Simulation summary

| formula | system | method | ¹⁴N Fermi contact hyperfine constant [MHz] | ¹⁴N dipolar HFCC A_dip (A∥ = A_iso + 2A_dip) [MHz] | ¹⁴N nuclear quadrupole coupling constant [MHz] | Voronoi spin population of the atom [electrons] |
|---|---|---|---|---|---|---|
| AlN | Fe substitutional on Al (Fe_Al), charge +1, spin 2, about C3v symmetry, nucleus: N with 1 Fe at 1.89 Å and 3 Al at 1.95 Å, 1.89 Å from the atom with the most spin | DD-PBE0 on HSE06 geometries | 0.35 | -3.63 | 4.04 | -0.179 |
| GaN | complex formed by a Mg substitutional on Ga and a Mn substitutional on Ga (Mg_Ga–Mn_Ga), charge 0, spin 3/2, about Cs symmetry, nucleus: N with 1 Mn at 1.81 Å, 2 Ga at 1.97 to 1.98 Å and 1 Mg at 2.12 Å, 1.81 Å from the atom with the most spin | PBEsol on HSE06 geometries | -2.18 | -1.26 | 1.16 | 0.006 |